First-principles data

transition-state theory on HSE06-D3(BJ)//r2SCAN+rVV10 run on amorphous SiO2 with 4.1×10¹⁴ OH/cm², reaction O-H* + Si(OH)(OtBu)3 → O-Si(OH)(OtBu)2* + tBuOH (Si(OH)(OtBu)3 = tris(tert-butoxy)(hydroxy)silane), 1.45 nm² surface unit cell, gas-phase pressure of 10 Pa (remark: r2SCAN+rVV10 missed its lab check on sticking probabilities; one patch of a glass that a learned potential made; the slab has a lower form; with estimated vibrations) finished: log10 of the surface reaction rate constant relative to the adsorbed state, k in s⁻¹, T = 250 °C = -3.0
transition-state theory on rev-vdW-DF2//r2SCAN+rVV10 run on amorphous Si3N4 with 4.3 NH2 and 4.3 NH per nm², reaction N-H* + Ru(tmm)(CO)3 → N-Ru(CO)3(tmm·H)* (Ru(tmm)(CO)3 = tricarbonyl(trimethylenemethane)ruthenium) at a full inhibitor layer of 2,2,6,6-tetramethyl-3,5-heptanedione (enol) (bound by Hthd + NH2* → C11H19O2* + NH3; 1.7 per nm²), 1.16 nm² cell, gas at 10 Pa (remark: not checked against measurements; from a constrained structure, not a true saddle; its edge-sharing tetrahedra may be unusually reactive; one patch of a glass that a learned potential made; the slab has a lower form; with estimated vibrations) finished: log10 of the surface reaction rate constant relative to the adsorbed state, k in s⁻¹, T = 250 °C = -29.6